First-principles data

- fluorinated (-111) surface of monoclinic HfO2 with 18.3 fluorine atoms per square nanometer, recoil ejection of F from the surface, initial kinetic energy 11.14 eV on the highest F atom (1 F-Hf bond to the surface), velocity 50° from the outward normal at a random open azimuth, 1.31 nm² cell, 0 K, one trajectory: r²SCAN molecular dynamics highest force resisting the escape of F from the surface 3.62 eV/Å, upward displacement of the F atom at maximum force 0.34 Å, angle between the flight direction and the surface normal as the F comes clear 58 degrees, kinetic energy of F parallel to the surface at the moment of escape 3.17 eV, slab KE as F clears the surface 0.27 eV, max. displacement in the slab as the F gets clear 0.28 Å